DFT results

Crystal  Space group  Case  Method  Remark  Ratio to the clean film's ballistic conductance (along the same crystal direction)
Ir  Fm-3m  unsupported (111) film with a thickness of 1.11 nm, made, slab of 5 atomic layers, ordered F adlayer (7.8 atoms/nm²) on the top surface, 300 K, transport along [1-21]  DFT-r2SCAN  not checked against measurements; for the clean film: its moments are unsure  0.843